First-principles data

Task: estimate the r²SCAN on r²SCAN+rVV10 geometries result for a surface W atom (bonded to 10 W, and to N and C of the adsorbate; 0.1 Å above the adsorbate-free surface's top heavy atom) beside reacted SiH2(NEt2)2 (split into C8H21N2Si (on W) and H (on W)) on bare W(110) slab (surface concentration Γ = 0.67 nm⁻²) (remark: other products may be lower).
Answer: ground-state Bader charge of W 0.38 e and final-state Bader charge of W, including the core-hole charge -0.22 e